Formula & System & Functional & Result \\
\hline
gaseous Si(NH2)3(OCH(CH3)2) & - & ωB97X-D3(BJ) & dipole moment 1.08 D \\
an isolated pair of neutral H and Ta atoms & lowest electronic state found, positive if the Ta end is positive & scalar-relativistic r²SCAN & dipole moment (0.3 Å apart) -0.11 D; dipole moment (0.35 Å apart) -0.07 D; dipole moment (0.4 Å apart) -0.03 D; dipole moment (0.45 Å apart) 0.38 D; dipole moment (0.5 Å apart) 0.37 D; dipole moment (0.6 Å apart) 0.32 D \\
gaseous Ir(CO)(PH3) & name: carbonyl(phosphine)iridium & ωB97M-V without VV10//ωB97X-D3(BJ) & dipole moment 4.00 D \\
gaseous CoCl(CO) & name: carbonylchlorocobalt & ωB97M-V without VV10//ωB97X-D3(BJ) & dipole moment 4.01 D \\
F–Ne pair (neutral atoms, isolated) & most stable electronic state found, plus sign indicates excess positive charge on the Ne side & scalar-relativistic r²SCAN & dipole moment (1.3 Å apart) 1.55 D; dipole moment (1.4 Å apart) 1.33 D; dipole moment (1.5 Å apart) 1.12 D; dipole moment (1.6 Å apart) 0.92 D; dipole moment (1.8 Å apart) 0.59 D; dipole moment (2 Å apart) 0.35 D \\
gaseous SnMe(OH)3 & - & PBE0-D3(BJ) & dipole moment 0.40 D; HOMO energy -8.44 eV; calculated HOMO-LUMO gap 7.31 eV; zero-point energy 198.7 kJ/mol; standard entropy at 298 K 393 J/(mol K); harmonic wavenumber of the strongest infrared band 625 cm-1 \\
gaseous WCl6 & - & ωB97X-D3(BJ) & dipole moment 0.01 D \\
gaseous CoOF & name: fluorooxocobalt & ωB97M-V without VV10//ωB97X-D3(BJ) & dipole moment 0.06 D \\